CsMn2P2 [#139]
functional: r2SCAN meta-GGA
ΔHf: -0.68 eV per atom

AlMgY [#216]
functional: r2SCAN meta-GGA
atomic volume: 27.0 Å^3/atom

Co2Ga3MgNi2 [#129]
functional: r2SCAN meta-GGA
net spin moment: 0.00 μB/atom

stannous iodide [#62]
functional: r2SCAN+rVV10
net spin moment: 0.00 μB/atom

EuH2S2 [R-3m]
functional: r2SCAN+rVV10
calculated minimum direct energy gap: 0.58 eV

BaO7Si3 [#5]
functional: r2SCAN meta-GGA
net spin moment: 0.00 μB/atom

BaFe2Ge2 [#139]
functional: r2SCAN meta-GGA
net spin moment: 0.00 μB/atom

Cs2Hg3Li2S5 [#8]
functional: G0W0 from r2SCAN (with r2SCAN's spin-orbit coupling added)
calculated Eg^dir (G0W0+SOC): 2.15 eV
calculated difference between the direct and fundamental band gaps (G0W0+SOC): 0.00 eV

B2Co5Ti3 [#127], non-spin-polarized
functional: r2SCAN meta-GGA
density ρ: 7.19 g/cm^3
atomisation energy per atom: 5.48 eV per atom
total density of states (TDOS) at EF: 0.452 per eV per atom

CoFe3O6 [#155]
functional: r2SCAN meta-GGA
ΔHf: -1.56 eV per atom

AuEuMg [#62]
functional: GGA-PBE
bulk elastic modulus: 47 GPa

LaNi5P3 [#63]
functional: r2SCAN+rVV10
net spin moment: 0.00 μB/atom